{"formula": "Ca2 Mg1 N1 Sb1", "sg": "P4/mmm", "xc": "LDA", "compression modulus [GPa]": 74}
{"formula": "Sc2RuNi intermetallic", "sg": "P4/mmm", "xc": "HSE06", "wavenumber of the lowest-lying optical phonon at the Brillouin zone centre (negative if imaginary) [1/cm]": 145.2}
{"formula": "calcium oxide (CaO2)", "sg": "Cmcm", "xc": "PBEsol", "V/N [A^3/atom]": 14}
{"formula": "beryllium cadmium selenide (BeCdSe2)", "sg": "Cm", "case": "-0.75% biaxial strain parallel to (010)", "xc": "PBEsol", "V/N [A^3/atom]": 22}
{"formula": "Mo4 S1 Se5 Te2", "sg": "P1", "xc": "DD-r2SCANH", "calculated lowest direct bandgap [eV]": 1.591}
{"formula": "Mg2SnPbS2Se2", "sg": "Cm", "case": "-2% uniaxial strain along [001]", "xc": "PBEsol", "remark": "doubtful", "orientationally averaged electronic relative permittivity ε_r,∞": 11.11, "n_avg (long-wavelength limit, mean over directions)": 3.334}
{"formula": "vanadium molybdenum germanide (VMo5Ge2)", "sg": "P-4m2", "xc": "HSE06", "V/N [A^3/atom]": 14}
{"formula": "C3 Ca2 Cd1 N6", "sg": "C2/m", "xc": "PBEsol", "remark": "doubtful: it relaxed to a cell whose proportions differ from the given one's by over 8%", "compression modulus [GPa]": 81}
{"formula": "RbAlAsH", "sg": "P3m1", "xc": "r2SCAN", "formation energy [eV atom⁻¹]": -0.6}
{"formula": "strontium copper oxide (SrCu2O2)", "sg": "I41/amd", "case": "uniaxially strained by +2% along [001], zero transverse strain", "xc": "r2SCAN", "wavenumber of the lowest-lying optical phonon at the Brillouin zone centre (negative if imaginary) [1/cm]": 58.79, "orientationally averaged electronic relative permittivity ε_r,∞": 5.463, "n_avg (long-wavelength limit, mean over directions)": 2.337, "double refraction (n_e − n_o)": -0.081}
{"formula": "Br1 I2 Li2 Na1", "sg": "I4/mmm", "case": "under an applied pressure of 2 GPa", "xc": "r2SCAN", "remark": "without LO-TO splitting", "highest optical phonon frequency at Γ [1/cm]": 203}
{"formula": "As1 In4 Sb3", "sg": "P3m1", "xc": "mBEEF", "V/N [A^3/atom]": 33}
{"formula": "TaCu6Al", "sg": "P4/mmm", "case": "on the lattice of TaPd6Al", "xc": "LDA", "electronic DOS in a window of about ±0.2 eV centered on the Fermi energy [states/eV per atom]": 0.663}
{"formula": "magnesium zinc cadmium telluride (MgZnCd5Te7)", "sg": "Cm", "xc": "PBEsol", "remark": "without LO-TO splitting", "highest optical phonon frequency at Γ [1/cm]": 253}
{"formula": "Co2LiSn", "sg": "Fm-3m", "case": "on the lattice of Co2FeSn", "xc": "HSE06", "calculated band gap [eV]": 0.0}
{"formula": "cobalt gallium fluoride (CoGaF6)", "sg": "R-3", "xc": "r2SCAN", "V/N [A^3/atom]": 12}